{"compound": "magnesium orthogermanate", "space_group": "Pnma", "system": "(2 0 1) slab", "method": "r2SCAN+U", "γ_surf [J/m²]": 1.42}
{"compound": "TiTlSbO6", "space_group": "P312", "system": "(0001) slab", "method": "r2SCAN+U+rVV10", "remark": "may be polar", "γ_surf [J/m²]": 1.76}
{"compound": "BeY3Ge2", "space_group": "Pnma", "system": "(1 0 1) slab", "method": "r2SCAN+rVV10", "γ_surf [J/m²]": 1.29}
{"compound": "MoYB4", "space_group": "Pbam", "system": "(2 1 1) slab", "method": "r²SCAN", "γ_surf [J/m²]": 2.48}